DFT results

| crystal | space group | functional | remark | result |
|---|---|---|---|---|
| O6Ru2W | P21/c | r2SCAN | the magnetic order is undecided | net magnetization 0.0 Bohr magnetons per atom |
| Br2Hf2Te | P63/mmc | r2SCAN | - | E_f -1.1 eV atom⁻¹ |
| CoMnO5Y | C2/c | r2SCAN+U | - | net magnetization 0.0 Bohr magnetons per atom |
| Li8Mn3O15Ti4 | Cm | r2SCAN+U | - | mean atomic volume 10 Å3/atom |